First-principles data

Crystal, Space group, System, Method, Remark, Result
Au₂SiY₃, P4/mmm, -, GGA-PBEsol, -, formation energy from the elements -0.8 eV per atom
AlGaIn₃Sb₅, R3m, +1.5% shear strain between [0001] and [1-100], HSE12s+SOC, doubtful: the gap is so narrow that the bands may be crossed or inverted, theoretical minimum vertical band gap 0.129 eV
K3InCl6, R-3, -, BLYP, -, electron effective mass m* 0.81 m_0
HfPtAg2, I4/mmm, -, r2SCAN meta-GGA, -, "density of states within about 0.2 eV of the Fermi energy 0.427 states/eV per atom; ⟨vF⟩ 4.427 10⁵ m/s; Drude ħω_p (rms average over x, y and z) 4.341 eV; unscreened plasma energy in the basal plane 4.982 eV; c-axis unscreened plasma energy 2.626 eV; (ρλ)_avg over directions 18.57 10⁻¹⁶ Ω m²"